Simulation summary

La$_{2}$AgAuIn$_{6}$ (space group #99) (1/1 SL) was studied in DFT-HSE06, where its bulk modulus equals 67 GPa.
MoWIrPt$_{5}$ (space group #8) (2/2 SL) was studied in PET-OMat-S (machine-learned potential), where its bulk modulus equals 272 GPa.
B2 NiMn (space group #221) was studied in DFT-r2SCAN, where its bulk modulus equals 151 GPa.
Within DFT-PBEsol, Ca$_{4}$LaLuGe$_{2}$N$_{2}$ (space group #123) (1/1 SL) is found to have a bulk modulus of 73 GPa.
Fe6AlGa (space group Pmmm) (3 + 3 superlattice) was studied in PET-OMat-S (machine-learned potential), where its bulk modulus equals 117 GPa.
NiAs-type AlP (space group #194) was studied in DFT-PBEsol, where its bulk modulus equals 111 GPa. As measured, AlP (F-43m) has a bulk modulus of 95 GPa.
Sc$_{2}$AlGaN$_{4}$ (space group #6) (1/1 SL) was studied in MACE-MPA-0 (machine-learned potential), where its bulk modulus equals 145 GPa.